[GGA-PBEsol] In3AlSbAs3 [Pmm2]: Θ_D (elastic) = 243.9 K
[GGA-PBEsol] CaPtN [P4/mmm]: Θ_D (elastic) = 344.6 K
[HSE06] TiNiGe [P-6m2]: Θ_D (elastic) = 472.0 K
[LDA] Ca2ZnTe3 [P-3m1]: Θ_D (elastic) = 235.3 K
[GGA-PBEsol] Sn2PbSi5 [Cmm2]: Θ_D (elastic) = 298.8 K
[HSE12s] Y2CuAl [P4/mmm]: Θ_D (elastic) = 338.0 K
[PET-OMAD-S (machine-learned potential)] SnSi5 [Imm2]: Θ_D (elastic) = 414.3 K
[GGA-PBEsol] TaNb2Al9 [Fmmm]: Θ_D (elastic) = 593.6 K
[GGA-PBEsol] GaAl2BAs4 [R3m]: Θ_D (elastic) = 388.8 K
[MACE-MPA-0 (machine-learned potential)] Mg3InSc4Ni2 [Amm2]: Θ_D (elastic) = 338.5 K
[GGA-PBEsol] MgCu5 [Cmmm]: Θ_D (elastic) = 364.9 K
[GGA-PBEsol] In4AlP3Sb2 [Imm2]: Θ_D (elastic) = 259.4 K
[GGA-PBEsol] AgIn2BiI6 [R3]: Θ_D (elastic) = 82.92 K
[GGA-PBEsol] NiPtCuAl [Pmmm]: Θ_D (elastic) = 408.5 K
[HSE06] PdCuZn2 [Pmmn]: Θ_D (elastic) = 276.0 K
[GGA-PBEsol] NbCd2Ag [P4/mmm]: Θ_D (elastic) = 243.8 K
[vdW-DF3-opt1] BaMgS2 [Pmmn]: Θ_D (elastic) = 305.6 K
[GGA-PBEsol] SrN3Br [P21/m]: Θ_D (elastic) = 305.4 K
[HSE12s] Tl2LiIrCl6 [I4/m]: Θ_D (elastic) = 129.7 K
[HSE06] BaMgCu2 [R3m]: Θ_D (elastic) = 180.8 K
[GGA-PBEsol] LuOs2Si2 [I4/mmm]: Θ_D (elastic) = 341.6 K
[GGA-PBEsol] Ag2InAlTe4 [I-4]: Θ_D (elastic) = 176.5 K
[HSE06] Al3N2P [I-4m2]: Θ_D (elastic) = 739.9 K
[HSE06] Al4GaN5 [R-3m]: Θ_D (elastic) = 1082 K
[GGA-PBEsol] Ga3BNAs3 [Pmm2]: Θ_D (elastic) = 418.2 K
[PET-OMat-S (machine-learned potential)] InGa3Sb4 [Pmm2]: Θ_D (elastic) = 222.9 K
[GGA-PBEsol] RbKBi2F8 [C2/m]: Θ_D (elastic) = 258.5 K
[HSE06] CaMgLi [I4mm]: Θ_D (elastic) = 348.7 K
[GGA-PBEsol] VNiGa [I4mm]: Θ_D (elastic) = 456.2 K
[LDA] Cs2HgSnTe4 [I-42m]: Θ_D (elastic) = 124.0 K
[GGA-PBEsol] LiFeI4 [I-4] (remark: not the ground state): Θ_D (elastic) = 90.98 K
[HSE06] RbSr2TaO5 [Immm]: Θ_D (elastic) = 397.8 K